AsN2Sb, 2D slab / SCAN (remark: doubtful: it includes the strain energy of another functional's geometry) / mixing enthalpy ΔH_mix with respect to AsN and SbN in the same 2D structure -3.601 meV/atom
Sb3AsN4, sheet / LDA (remark: doubtful: it relaxed to a cell whose proportions differ from the given one's by over 8%) / mixing enthalpy ΔH_mix with respect to AsN and SbN in the same 2D structure 2.828 meV/atom